Simulation summary

According to r²SCAN+SOC, LaAu2ZnAl2 (space group P-3m1) (remark: doubtful: it includes the strain energy of another functional's geometry) has a formation energy of -0.6 eV/atom. According to HSE06, the (010) CaMg3Zn surface (space group P21/m) (6.4 Å thick layer) (remark: doubtful: it includes the strain energy of another functional's geometry) has a surface energy of 0.7 J/m2. According to PET-OMat-S (machine-learned potential), RbAuS2 (space group P4/mbm) (remark: without LO-TO splitting) has a highest zone-center phonon of 319 cm-1. According to PBEsol, the (001) Y2GeSb surface (space group Cmcm) (6.1 Å thick layer) has a work function of 3.5 eV. According to HSE06, a neutral missing C atom in monoclinic barium carbonate (space group P21/m) (supercell size: 40 atoms) has a mean outward shift of the defect site's first shell of neighbours of -0.363 Å and a largest shift of a host atom of 1.062 Å. According to vdW-DF3-opt2, LaTa6Sn6 (space group P6/mmm) has a density of states within about 0.4 eV of the Fermi level of 0.394 states/eV per atom. According to HSE06, the (010) In4Bi surface (space group C2/m) (7.0 Å thick layer) (remark: doubtful) has a work function of 4.0 eV. According to rMS-RPBEl, a neutral Ag vacancy in LaScAgGa (space group F-43m) (32-atom cell, from the pure elements) (remark: doubtful: it includes the strain energy of another functional's geometry) has a formation energy of 0.8 eV.